Calculated properties

antiparallel bilayer of WSe2 in AbA BaB stacking, sites lettered from the bottom, anions in capitals
functional: HSE06 on r2SCAN+rVV10 geometries
remark: not checked against measurements
valence-band maximum (VBM) at Γ vs. vacuum above the slab: -5.413 eV
VBM weight on layer 1 from the bottom: 50 %
VBM weight on layer 2 from the bottom: 50 %
conduction-band minimum (CBM) located 0.53 of the way from Γ to K, measured from the upper-surface vacuum level: -3.485 eV
share of the CBM partial charge density in layer 1 from the bottom: 50 %
share of the CBM partial charge density in layer 2 from the bottom: 50 %

3-layer MoSe2 slab with the stacking sequence AbA-BaB-AbA, sites lettered from the bottom, anions in capitals
functional: rev-vdW-DF2
remark: not checked against measurements
valence band edge referenced to the upper vacuum level: -5.282 eV
energy of the conduction band bottom with the top-side vacuum level set to zero: -4.281 eV